Calculated properties

Task: estimate the MACE-MPA-0 (machine-learned potential) result for the (100) face of ordered CdS0.8Se0.2 (#44) (6.2 Å thick film).
Answer: surface formation energy 0.35 J/m^2

Task: estimate the PW91 result for the (100) face of Ge1 Si5 W3 (#42) (9.1 Å thick film) (remark: doubtful: it includes the strain energy of another functional's geometry).
Answer: surface formation energy 2.07 J/m^2

Task: estimate the PBEsol result for the (100) face of K1 Li2 P1 S4 (#121) (6.5 Å thick film) (remark: doubtful: it includes the strain energy of another functional's geometry).
Answer: surface formation energy 0.31 J/m^2

Task: estimate the PBE result for the (100) surface of InGa2As3 (I-4m2) (6.2 Å film).
Answer: surface formation energy 0.55 J/m^2

Q: What does PBEsol give for the (110) face of Cu2 F5 Na3 (#139) (7.1 Å thick film)?
A: The surface formation energy is 0.15 J/m^2.

Task: estimate the MACE-MPA-0 (machine-learned potential) result for the (010) face of Al5 As3 P1 Sb1 (#44) (8.2 Å thick film).
Answer: surface formation energy 0.61 J/m^2

Task: estimate the PET-MAD-S 1.6 (machine-learned potential) result for the (100) face of ordered PbS0.6Se0.4 (#44) (4.3 Å thick film).
Answer: surface formation energy 0.22 J/m^2

Q: What does bond-order (force field) give for the (110) face of cubic CdSe (#216) (13.2 Å thick film)?
A: The surface formation energy is 0.75 J/m^2.